| formula | symmetry | system | theory | cell volume per atom [Å^3/atom] |
|---|---|---|---|---|
| hexagonal ordered Cd0.5Zn0.5O | #187 | - | MACE-MPA-0 (machine-learned potential) | 14.2 |
| FeB-type TiSi | - | -3.6% uniaxial strain along [100] | LDA | 14.0 |